Q: What does hybrid DFT (HSE06) give for HgAg$_{2}$SiSeS$_{3}$ (space group Pmn2$_{1}$)?
A: The net magnetic moment μ is 0.0 μ_B/atom.

Q: What does r2SCAN+rVV10 give for orthorhombic Ca$_{3}$AsN?
A: The net magnetic moment μ is 0.0 μ_B/atom.

Q: What does r2SCAN+rVV10 give for Ag2SnF8 (space group C2/m)?
A: The net magnetic moment μ is 0.0 μ_B/atom.

Task: estimate the DFT (r2SCAN) result for Ni$_{3}$LaSi$_{2}$ (space group Imma).
Answer: net magnetic moment μ 0.0 μ_B/atom

Q: What does r2SCAN+U give for VMg$_{2}$O$_{3}$ (space group Immm)?
A: The net magnetic moment μ is 0.0 μ_B/atom.

Task: estimate the DFT (PBEsol) result for V$_{2}$Bi$_{24}$O$_{41}$ (space group P222).
Answer: net magnetic moment μ 0.0 μ_B/atom

Task: estimate the DFT (r2SCAN) result for MnS14Si2Y6 (space group #143) (remark: the magnetic order is undecided).
Answer: net magnetic moment μ 0.2 μ_B/atom

Task: estimate the r2SCAN+U result for CrKO$_{2}$ (space group P6$_{3}$/mmc).
Answer: net magnetic moment μ 0.0 μ_B/atom

Q: What does r2SCAN+U give for Ca4Ag2O7 (space group P21/c)?
A: The net magnetic moment μ is 0.0 μ_B/atom.

Task: estimate the r2SCANh result for chalcopyrite AlCuTe$_{2}$.
Answer: net magnetic moment μ 0.0 μ_B/atom

Task: estimate the DFT (r2SCAN) result for LaPd (space group Cmcm).
Answer: net magnetic moment μ 0.0 μ_B/atom

Task: estimate the DFT (r2SCAN) result for Mg4P6N12S (space group I-43m).
Answer: net magnetic moment μ 0.0 μ_B/atom

Task: estimate the DFT (r2SCAN) result for Cr$_{3}$Si (space group Pm$\bar{3}$n).
Answer: net magnetic moment μ 0.0 μ_B/atom

Task: estimate the DFT (r2SCAN) result for AlP (space group Cmcm).
Answer: net magnetic moment μ 0.0 μ_B/atom

Q: What does DFT (r2SCAN) give for Zn$_{8}$Ni$_{4}$Li (space group I4/mmm)?
A: The net magnetic moment μ is 0.0 μ_B/atom.

Q: What does r2SCAN+rVV10 give for Pb$_{2}$TlSe$_{3}$ (space group Immm)?
A: The net magnetic moment μ is 0.0 μ_B/atom.

Task: estimate the r2SCAN+rVV10 result for Ca$_{2}$CN$_{2}$F$_{2}$ (space group P$\bar{3}$m1).
Answer: net magnetic moment μ 0.0 μ_B/atom

Task: estimate the rev-vdW-DF2 result for rock-salt PbSe (space group Fm-3m).
Answer: net magnetic moment μ 0.0 μ_B/atom

Q: What does DFT (r2SCAN) give for Al$_{2}$Co$_{4}$FeCr (space group R$\bar{3}$m)?
A: The net magnetic moment μ is 1.0 μ_B/atom.

Q: What does r2SCAN+rVV10 give for In$_{2}$Te$_{2}$S (space group R3m)?
A: The net magnetic moment μ is 0.0 μ_B/atom.

Task: estimate the DFT (r2SCAN) result for IrW$_{5}$Ta$_{6}$ (space group C2/m).
Answer: net magnetic moment μ 0.0 μ_B/atom

Task: estimate the DFT (r2SCAN) result for Nb$_{2}$Mn$_{2}$Zn$_{2}$O$_{9}$ (space group P$\bar{3}$c1).
Answer: net magnetic moment μ 0.0 μ_B/atom

Q: What does DFT (r2SCAN) give for AuZnF$_{5}$ (space group P$\bar{1}$)?
A: The net magnetic moment μ is 0.0 μ_B/atom.

Q: What does r2SCAN+rVV10 give for ordered Mg$_{0.75}$Cd$_{0.25}$S (space group Pm$\bar{3}$m)?
A: The net magnetic moment μ is 0.0 μ_B/atom.

Q: What does hybrid DFT (HSE06) give for ordered AlAs$_{0.25}$P$_{0.75}$ (space group P$\bar{4}$3m)?
A: The net magnetic moment μ is 0.0 μ_B/atom.

Task: estimate the DFT (r2SCAN) result for Al$_{2}$CoFe$_{4}$ (space group R$\bar{3}$m).
Answer: net magnetic moment μ 1.5 μ_B/atom

Task: estimate the DFT (r2SCAN) result for In$_{5}$Os$_{2}$Zr$_{4}$ (space group P2/m).
Answer: net magnetic moment μ 0.0 μ_B/atom

Q: What does DFT (PBEsol) give for Pd$_{5}$La (space group P6/mmm)?
A: The net magnetic moment μ is 0.0 μ_B/atom.

Q: What does DFT (r2SCAN) give for In$_{5}$RhLa (space group P4/mmm)?
A: The net magnetic moment μ is 0.0 μ_B/atom.

Q: What does r2SCAN+U give for BiScCr2O8 (space group F222)?
A: The net magnetic moment μ is 0.2 μ_B/atom.

Q: What does r2SCAN+rVV10 give for TlRbCl$_{4}$ (space group I4$_{1}$/a)?
A: The net magnetic moment μ is 0.0 μ_B/atom.

Task: estimate the DFT (r2SCAN) result for CuCsSe$_{2}$ (space group Pmmm).
Answer: net magnetic moment μ 0.0 μ_B/atom